Calculated properties

| Crystal | System | Theory | Remark | Isotropic ¹¹⁵In hyperfine coupling a [MHz] | Axial ¹¹⁵In hyperfine coupling b (A∥ = a + 2b) [MHz] |
|---|---|---|---|---|---|
| c-indium oxide | substitutional Zn on the In site paired with substitutional N on the O site, charge +2, spin 1, on the In site with 6 O at a mean 2.19 Å, about C1 symmetry, nucleus: In with 5 O at 2.10 to 2.17 Å, 2.64 Å from the atom with the most spin | r²SCAN on HSE06 geometries | the isotropic part lacks core polarization | -4.07 | 4.91 |